Computed values

Fm-3m Ag(111) on R-3m B6As(0001) by r²SCAN+rVV10 with HSE06 band edges (remark: this method failed a lab check: a barrier's change between two metals on one substrate) → φ_Bn 1.58 eV, φ_Bp 1.81 eV
F4̄3m ZnTe(100)/P4/nmm SnO(001) junction by r²SCAN+rVV10 with HSE06 band edges → hole barrier from ZnTe into SnO 0.191 eV, electron barrier from SnO into ZnTe 1.98 eV
Fm3̄m BaTe(100)/Pa3̄ PtP₂(100) interface by r²SCAN+rVV10 → work of separation per unit area 0.726 J/m2, shortest nearest-neighbour distance across the interface 2.56 Å, interface dipole barrier -1.99 eV
monolayer GaSe stacked on monolayer PbI₂ by r²SCAN+rVV10 with HSE06 band edges → electron barrier from PbI₂ into GaSe 0.896 eV
Fm3̄m TiN(100)/F4̄3m Li₂AgSb(100) interface by r²SCAN+rVV10 (remark: this method failed a lab check: work of separation) → work of separation per unit area 0.992 J/m2
amorphous SiO₂/HfO₂ with a dipole layer of V oxide by DFT (r2SCAN) (remark: a learned potential made the glass) → V_t shift -0.254 V, increase in stack thickness 3.67 Å, formation energy per cation from the crystalline oxide -0.210 eV
Pmmn Ag₃Sn(100)/Fd3̄m ZnGa₂O₄(111) interface by r²SCAN+rVV10 (remark: this method failed a lab check: work of separation) → work of separation per unit area 1.89 J/m2
Zn0.5Cd0.5Se/Zn0.25Cd0.3125Mg0.4375S0.5Se0.5 on InP(001) by HSE06+SOC → electron barrier from Zn₀.₅Cd₀.₅Se into Zn₀.₂₅Cd₀.₃₁₂₅Mg₀.₄₃₇₅S₀.₅Se₀.₅ 0.410 eV, hole barrier from Zn₀.₅Cd₀.₅Se into Zn₀.₂₅Cd₀.₃₁₂₅Mg₀.₄₃₇₅S₀.₅Se₀.₅ 0.524 eV, calculated bandgap of Zn₀.₅Cd₀.₅Se 1.75 eV, calculated bandgap of Zn₀.₂₅Cd₀.₃₁₂₅Mg₀.₄₃₇₅S₀.₅Se₀.₅ 2.68 eV
F4̄3m GaP(110)/P3̄m1 BaMg₂P₂(0001) interface by r²SCAN+rVV10 → work of separation per unit area 0.846 J/m2, shortest nearest-neighbour distance across the interface 2.44 Å, interface dipole barrier 1.66 eV
P42/mnm MgF2(110) on I4/mmm XeF2(101), fit 3 by r²SCAN+rVV10 with HSE06 band edges → hole barrier from MgF₂ into XeF₂ -1.73 eV, electron barrier from XeF₂ into MgF₂ 4.02 eV
monolayer PtS₂ stacked on monolayer W₀.₇₅Mo₀.₂₅S₂ by r²SCAN+rVV10 with HSE06 band edges → electron barrier from W0.75Mo0.25S2 into PtS2 -0.356 eV
Mo0.5W0.5Se2 on MoSSe by r²SCAN+rVV10 with HSE06 band edges (remark: this method failed a lab check: barrier for holes) → hole barrier from MoSSe into Mo₀.₅W₀.₅Se₂ -0.160 eV
monolayer BiOI stacked on monolayer BiOBr by r²SCAN+rVV10 → adhesion energy 11.1 meV/Å², interface spacing 3.63 Å, interfacial dipole step ΔV 0.0124 eV
CaMg₅Zn₂ in Immm, no. 71, (1 0 0) face by DFT (r2SCAN) → surface energy per unit area 0.79 J/m2
R3̄m KHoS₂(101̄4)/Pm3̄m SrTiO₃(110) junction by r²SCAN+rVV10 with HSE06 band edges (remark: 4f levels left out) → hole barrier from KHoS₂ into SrTiO₃ 1.98 eV, electron barrier from SrTiO₃ into KHoS₂ 1.82 eV
monolayer GaGeTe stacked on monolayer GeBi₂Te₄ by r²SCAN+rVV10 with HSE06 band edges (remark: this method failed a lab check: barrier for holes) → hole barrier from GeBi₂Te₄ into GaGeTe 0.0220 eV
Cu on AlGaAs₂(001) by r²SCAN with HSE06 band edges (remark: this method failed a lab check: a barrier's change between two contacts on one III–V crystal; this method failed a lab check: a barrier's change between two nitrides or other such compounds on Si or Ge) → φ_Bn 0.916 eV, φ_Bp 0.823 eV
I4/mmm SnF₄(001)/Cmcm BaZnOS(010) junction by r²SCAN+rVV10 with HSE06 band edges → hole barrier from SnF₄ into BaZnOS -5.12 eV, electron barrier from BaZnOS into SnF₄ -2.95 eV
P4/nmm TaMoN(001)/F4̄3m CdS(110), fit 2 by r²SCAN+rVV10 with HSE06 band edges (remark: this method failed a lab check: a barrier's change between two metals on one substrate) → φ_Bn -0.130 eV, φ_Bp 2.24 eV
R3̄m RbErS₂(101̄4)/P3₂21 SiO₂(101̄0) junction by r²SCAN+rVV10 with HSE06 band edges (remark: 4f levels left out) → hole barrier from RbErS₂ into SiO₂ 4.49 eV, electron barrier from SiO₂ into RbErS₂ -0.211 eV
Sr on Ge(111) by DFT (r2SCAN) → interface energy -2.24 J/m2
P-4m2 CdZnTe2(112) [zincblende (110)] on Pna21 LiB3O5(100) by r²SCAN+rVV10 with HSE06 band edges → hole barrier from CdZnTe₂ into LiB₃O₅ 4.37 eV, electron barrier from LiB₃O₅ into CdZnTe₂ -2.52 eV
ZnS/AlP on Al0.3125Ga0.6875P(110) by HSE06+SOC → hole barrier from ZnS into AlP -0.641 eV, calculated bandgap of ZnS 3.23 eV, calculated bandgap of AlP 2.21 eV
Mn dissolved in Al at 600 K by DFT (r2SCAN) → GB segregation free energy -0.087 eV, most negative segregation energy -0.162 eV, volume change per solute atom -4.15 Å3